DFT results

Crystal  Case  Theory  Remark  Result
freestanding Hf0.5Zr0.5O2 membrane with (100) faces and 6 cation layers, derived from the polar oIII polymorph (Pca2_1)  c as the polar axis, Hf layers alternating with Zr layers, each surface carrying 1 adsorbed H2O per 26 Å²  r²SCAN+rVV10  not checked against measurements  relative change in interlayer spacing from the bulk value for cation layers 1 and 2 (layer 1 at the positive face of the polarisation) 0.1 %; relative change in interlayer spacing from the bulk value for cation layers 2 and 3 (layer 1 at the positive face of the polarisation) 0.3 %; relative change in interlayer spacing from the bulk value for cation layers 3 and 4 (layer 1 at the positive face of the polarisation) 0.3 %; relative change in interlayer spacing from the bulk value for cation layers 4 and 5 (layer 1 at the positive face of the polarisation) 0.4 %; relative change in interlayer spacing from the bulk value for cation layers 5 and 6 (layer 1 at the positive face of the polarisation) 0.0 %
unsupported (001) nanosheet comprising 6 cationic layers of t-ZrO2 (P42/nmc)  hkl for a 3.6 × 3.6 × 5.2 Å cell, ε_biax = -1.5%, bare  r²SCAN+rVV10  this method missed its lab check  (d_1,2 − d_bulk)/d_bulk for cation planes numbered from the surface (mean over both sides of the slab) 1.9 %; (d_2,3 − d_bulk)/d_bulk for cation planes numbered from the surface (mean over both sides of the slab) 0.9 %; (d_3,4 − d_bulk)/d_bulk for cation planes numbered from the surface (mean over both sides of the slab) 0.6 %
(111) slab in vacuum with 5 cation layers cut from bulk rhombohedral HfO2 (space group R3)  indexed on a 5.1 × 5.1 × 5.1 Å cell, with 4 H2O taken up on each face per 44 Å² cell, faces named by its polarization as cut  r²SCAN+rVV10  not checked against measurements; the film left that phase as it relaxed, and what it became depends on the search  relative change in interlayer spacing from the bulk value for cation layers 1 and 2 (layer 1 at the positive face of the polarisation) 3.2 %; relative change in interlayer spacing from the bulk value for cation layers 2 and 3 (layer 1 at the positive face of the polarisation) 3.7 %; relative change in interlayer spacing from the bulk value for cation layers 3 and 4 (layer 1 at the positive face of the polarisation) 3.4 %; relative change in interlayer spacing from the bulk value for cation layers 4 and 5 (layer 1 at the positive face of the polarisation) 3.3 %
free-standing TiO2 in the rutile structure (P42/mnm, (100) slab, thickness = 6 cation layers)  double-sided adsorption, 5 H2O per side per (2×2) cell of 54 Å²  r²SCAN+rVV10  not checked against measurements  (d_1,2 − d_bulk)/d_bulk for cation planes numbered from the surface (mean over both sides of the slab) -1.3 %; (d_2,3 − d_bulk)/d_bulk for cation planes numbered from the surface (mean over both sides of the slab) 1.5 %; (d_3,4 − d_bulk)/d_bulk for cation planes numbered from the surface (mean over both sides of the slab) -0.8 %